Computed values

| formula | space group | case | method | remark | result |
|---|---|---|---|---|---|
| the gas-phase ion-pair formation e⁻ + IrMeF2 → IrF2⁻ + CH3⁺ + e⁻ | - | - | PBE0-D3(BJ)//ωB97X-D3(BJ) | not checked against measurements | thermochemical threshold energy at 0 K 9.95 eV |
| amorphous Si3N4 film surface with NH2 and NH site densities of 4.3 and 4.3 nm⁻², respectively | - | reaction [CHO2]* + MoO2Cl2 → Cl* + [CHO2]MoO2Cl at a full inhibitor layer of HCOOH (bound by HCOOH + NH2* → CHO2* + NH3; 4.3 per nm²), less one molecule per cell,, simulation cell cross-section 1.16 nm² | rev-vdW-DF2//r2SCAN+rVV10 | not checked against measurements; its edge-sharing tetrahedra may be unusually reactive; one patch of a glass that a learned potential made; the separated products may be too high; the slab has a lower form | reaction energy (from the separated reactants to the separated products) 0.54 eV |
| 4H polytype of SiC (P6₃mc) with antimony substituted for 6.25% of its carbon atoms (3.0×10²¹ dopants per cm³) | - | uncharged dopants in a regular array, each on a hexagonal site next to 4 silicon atoms, r2SCAN lattice as before doping, 3m symmetry at the dopant, SOC ignored | TASK on r2SCAN geometries | not checked against measurements; another form is close in energy, and other methods may prefer it; the valence band edge is ill-defined | theoretical mean energy of the second-lowest majority-spin impurity band in the gap (above the valence band edge) 1.00 eV; theoretical bottom of the second-lowest majority-spin impurity band in the gap (above the valence band edge) -0.010 eV; theoretical top of the second-lowest majority-spin impurity band in the gap (above the valence band edge) 1.89 eV; filling of the second-lowest majority-spin impurity band in the gap 100 %; share on Sb of the second-lowest majority-spin impurity band in the gap 43 %; share on Sb's neighbors of the second-lowest majority-spin impurity band in the gap 20 % |
| the first transition state in the aqueous oxidation of the Si-H bond of Si(OSiH3)(SiH3)2-H (a cluster model of silicon's native oxide) by peracetic acid | - | 3 further explicit waters, etchant at 1 mol/L, multistep oxidation; at this point: Si-O forms and 2 H transfers | ωB97M-V/SMD//B3LYP-D4 | - | Si-H Wiberg bond order (bond to the leaving group) 0.89; intrinsic atomic orbital charge on the central Si 0.70 e; intrinsic atomic orbital charge on the leaving H -0.16 e; Si-O Wiberg bond order (forming bond) 0.29 |
| amorphous InGaZnO4 of low density (4.75 g/cm³) | - | Ga atom (bonded to 4 O; 3.59 Å from the defect) at interstitial H (charge -1; as a hydroxyl; nearest metals Zn at 2.5 Å, In at 2.8 Å, Ga at 2.9 Å, In at 2.9 Å and Ga at 3.5 Å) | HSE06 on r2SCAN geometries | such values missed their lab check; a learned potential made the glass; it may ionize in a larger cell; metals trap two of the electrons, and in HSE06 such forms are almost never as stable as charge +1; includes a lasting rearrangement of the glass | quadrupole coupling C_Q of ⁷¹Ga 13.2 MHz |
| gas-phase dissociative electron attachment e⁻ + SiCl2(NEt2) → SiCl(NEt2) + Cl⁻ | - | - | B2GP-PLYP-D3(BJ)//ωB97X-D3(BJ) | not checked against measurements | thermochemical threshold energy at 0 K -0.83 eV |
| step from cyclo[C(CHCH2)CHCHCHCH]* and O* (initial state) to cyclo[C(CHCH)CHCHCHCH]* and OH* (final state) on the Ru(0001) facet | - | - | non-spin-polarized r2SCAN+rVV10//rev-vdW-DF2 | the same calculation in rev-vdW-DF2 missed its lab check; these minima needn't be the lowest | forward barrier from the local minimum just before the transition state 1.560 eV; reverse barrier from the local minimum just after the transition state 0.996 eV |
| amorphous In-Ga mixed oxide with a molar In-to-Ga ratio of 1:1 | - | In atom (with a share of the trapped electrons; neighbours O at 2.08, 2.10 and 2.10 Å; nearest metal In at 2.83 Å; 3.16 Å from the defect) at an O vacancy holding one H (charge -1; as H on metal; the missing O was bonded to 2 In and 1 Ga; nearest metals Ga at 1.7 Å, In at 2.3 Å, In at 2.4 Å, Ga at 3.1 Å and In at 3.2 Å) | DFT (r2SCAN) | such values missed their lab check, which had only other elements; a learned potential made the glass; metals trap two of the electrons, and in HSE06 such forms are almost never as stable as charge +1 | quadrupole coupling C_Q of ¹¹⁵In 324 MHz; field-gradient asymmetry η 0.27 |
| scission of chemisorbed Si3H8 into adsorbed SiH3SiHSiH3 and adsorbed H on CsCl-type RuSi(110) with Ru/Si termination | - | - | harmonic transition-state theory on r2SCAN+rVV10//rev-vdW-DF2 | the same calculation in rev-vdW-DF2 missed its lab check on barriers; a bond is so stretched that an adsorbate may be little more than its pieces; the surface itself rearranges; it probably has a faster way to split | log10 of the backward rate constant in s⁻¹ (300 °C, per site at unit coverages) 7.9 |
| pristine CoSi2(111) terminated by a complete Si–Co–Si triple layer | - | surface Co atom (bonded to 7 Si, and to 2 C of the adsorbate; 0.4 Å below the adsorbate-free surface's top heavy atom; one of 3 alike) beside intact adsorbed benzene, coverage 0.91 × 10¹⁴ cm⁻² | RPBE ΔSCF on r2SCAN+rVV10 geometries | its lab check passed, but had no case like this; its calibration, in a metal, may not carry over | core-level Co 2p3/2 binding energy (from the Fermi level, calibrated to one measured line) 778.69 eV |
| copper | Fm-3m | under [210] uniaxial tensile stress | DFT (r2SCAN) | - | Young's modulus (at small strain) 119 GPa |
| F atom elimination from CHFClBr upon gas-phase electron capture to leave the CHClBr⁻ anion | - | - | B2GP-PLYP-D3(BJ)//ωB97X-D3(BJ) | not checked against measurements | thermochemical threshold energy at 0 K 3.06 eV |
| a free-standing (0001) film of 10 cation layers cut from wurtzite (P63mc) AlN | - | bare | r2SCAN+rVV10 | not checked against measurements; includes the effect of the field from its faces' net charge | excess stress per face along the cell's 3.10 Å edge (positive if tensile) -3.63 N/m; excess stress per face perpendicular to the cell's 3.10 Å edge (positive if tensile) -3.63 N/m; magnitude of the shear excess stress per face along the cell's 3.10 Å edge 0.00 N/m |
| hydrogen interstitial close to the amorphous HfO2/amorphous In2O3 interface | - | 3.0 Å deep in the amorphous HfO2 measured from interface #2, number of bonds: 1 to O for charge +1 e, 3 to Hf for charge -1 e | TASK | one site in one model; shallow levels aren't counted | stable charge across the gap of amorphous In2O3 1 e |
| aqueous cleavage of the B-O bond of [B(OH)F2-OSiH3]⁻ (a cluster model of borosilicate glass) by acid hydrolysis with H3O⁺ | - | microsolvated by 3 additional H2O, c(etchant) = 1 mol/L, dissociative path | DLPNO-CCSD(T)/CBS//B3LYP-D4 plus ωB97M-V/SMD solvation | this method missed its lab check; no saddle was found, so a constrained structure stands in for it | Gibbs energy of the second transition state relative to the separated reactants (B-O forms, 25 °C) 49.6 kJ/mol |
| an isolated pair of neutral B and Tc atoms | - | lowest electronic state found, relative to the separate atoms | scalar-relativistic CCSD(T) | not checked against measurements | interaction energy (0.125 Å apart) 9917.2 eV; interaction energy (0.15 Å apart) 7167.4 eV; interaction energy (0.2 Å apart) 4205.8 eV; interaction energy (0.25 Å apart) 2723.7 eV; interaction energy (0.3 Å apart) 1817.8 eV; interaction energy (0.35 Å apart) 1240.5 eV |
| gaseous YI2 | - | name: yttrium diiodide | ωB97M-V//ωB97X-D3(BJ) | - | change in the cation's energy on relaxing from the neutral's geometry -0.05 eV; change in the anion's energy on relaxing from the neutral's geometry -0.26 eV |
| c-silicon | - | C(Si)-As(Si) complex, spin-polarized, total moment 1 μB at charge state 0 and 0 μB at charge state -1 | DD-r2SCAN | the pair isn't bound at some charges; such values missed their lab check | relaxation energy (charge 0, from the geometry of charge -1) 0.14 eV; Huang Rhys factor (charge 0, from the geometry of charge -1) 4.3; effective phonon energy (charge 0, along the 0/-1 configuration coordinate) 31 meV; relaxation energy (charge -1, from the geometry of charge 0) 0.13 eV; Huang Rhys factor (charge -1, from the geometry of charge 0) 4.1; effective phonon energy (charge -1, along the 0/-1 configuration coordinate) 32 meV |
| zinc-blende aluminum arsenide | - | Ni(i) | hybrid DFT (HSE06) | a lower state may be missing; less sure for a partly filled d or f shell; this method missed its lab check | transition level above valence band (+1/0) 0.96 eV; transition level below conduction band (+1/0) 1.13 eV |
| reaction Zr(CH3NCH2)(N(CH3)2)* → Zr(N(CH3)2)* + CH3NCH2* on Si-terminated ZrSi2(021) (axes c < a < b) | - | - | r2SCAN+rVV10//rev-vdW-DF2 | the same calculation in rev-vdW-DF2 missed its lab check; the saddle has no imaginary mode on a rigid slab | activation barrier from the adsorbed reactant 1.21 eV |
| Al(CH3)3 adsorbed on Rh(211) | - | - | rev-vdW-DF2 | this method missed its lab check; some starts fell apart, so it may be short-lived | adsorption energy (negative if bound) -2.34 eV; formation energy (against Al(s), CH4(g) and H2(g)) -0.33 eV |
| alpha-quartz silica | P3_221 | O(i)-Zr(Si) complex, charge -1, C1 symmetry, atom: the defect's O, with 1 Si, 1 O and 1 Zr as neighbours | DFT (r2SCAN) | - | single-atom (Einstein) wavenumber (stiffest axis, with all other atoms held) 544 cm-1; single-atom (Einstein) wavenumber (middle axis, with all other atoms held) 510 cm-1; single-atom (Einstein) wavenumber (softest axis, with all other atoms held) 302 cm-1 |
| aqueous-phase hydrolysis by H2O of the Si–O bond of the SiO_xN_y model cluster Si(NH2)(OH)2-OSiH3 | - | in neat water with 3 additional explicit waters, associative route | ωB97M-V/SMD//B3LYP-D4 | this method missed its lab check | electronic energy of the reactant complex relative to the separated reactants -46.9 kJ/mol; electronic energy of the first transition state relative to the separated reactants (Si-O forms and 2 H transfers) 7.9 kJ/mol; electronic energy of the intermediate relative to the separated reactants (adduct) -77.2 kJ/mol; electronic energy of the second transition state relative to the separated reactants (Si-O breaks) 1.3 kJ/mol; electronic energy of the product complex relative to the separated reactants -56.7 kJ/mol |
| gas-phase dissociative electron attachment e⁻ + i-C3F7CN → (CF3)2CCN⁻ + F | - | parent molecule: heptafluoroisobutyronitrile | ωB97M-V//ωB97X-D3(BJ) | not checked against measurements | thermochemical threshold energy at 0 K 0.52 eV |
| SiBr2* on Si-terminated t-MoSi2(112) | - | - | detailed balance with unit sticking on r2SCAN+rVV10//rev-vdW-DF2 | the same calculation in rev-vdW-DF2 missed its lab check on binding energies | log10 of the desorption rate constant in s⁻¹ (200 °C) -9.2; log10 of the desorption rate constant in s⁻¹ (300 °C) -4.7; log10 of the desorption rate constant in s⁻¹ (400 °C) -1.5 |
| gas-phase dissociative ionization e⁻ + TaCl4(StBu) → TaCl4 + StBu⁺ (rearranged) + 2 e⁻ | - | - | r2SCAN-D4//ωB97X-D3(BJ) | not checked against measurements | thermochemical threshold energy at 0 K 9.03 eV |
| BF3(s) | - | molecular crystal, SG P-1, 8 f.u./primitive cell | rev-vdW-DF2 | - | mean B-F bond length 1.329 Å; shortest intermolecular F-B contact 2.61 Å; shortest intermolecular B-B contact 3.65 Å; shortest intermolecular F-F contact 2.85 Å |
| HCl adsorbed on the clean Ag(111) surface | - | undissociated, 0.87 molecules/nm² | r2SCAN+rVV10 | - | net Bader charge on the adsorbate -0.04 e; work function change on adsorption 0.08 eV |
| dissociation step *Al(CH3)Cl → *AlCl + *CH3 on the Al-terminated (001) facet of theta-phase CuAl2 | - | - | RPBE//rev-vdW-DF2 | this method puts whole depositions too far uphill | reaction energy (each species adsorbed separately) 0.39 eV |
| gas-phase reaction IrCp(CO)(CNMe) → IrCp(CO) + CNMe | - | CNMe: methyl isocyanide | r2SCAN-D4//PBE0-D3(BJ) | not checked against measurements; a ground state's spin is unsure | bond dissociation enthalpy at 298 K 295.5 kJ/mol |
| bare W(110) | - | reaction [C4H9O3P]H* + HfCp2Me2 → [C4H9O3P]Hf(C5H5)2Me* + CH4 (HfCp2Me2 = bis(cyclopentadienyl)dimethylhafnium) at a full inhibitor layer of butylphosphonic acid (bound by BuPO3H2 → PC4H10O3* + ½ H2; 5.4 per nm²), less one molecule per cell,, 1.48 nm² cell | r2SCAN+rVV10 | the reference layer relaxed to a lower form | reacting H-C distance at the transition state 1.09 Å; reacting Hf-O distance at the transition state 2.84 Å; reacting O-H distance at the transition state 2.65 Å; reacting Hf-C distance at the transition state 3.64 Å |
| the gas-phase dissociative ionization e⁻ + Sn(OH) → Sn + OH⁺ + 2 e⁻ | - | - | PBE0-D3(BJ)//ωB97X-D3(BJ) | not checked against measurements; an atom's spin-orbit lowering may be too small | thermochemical threshold energy at 0 K 16.59 eV |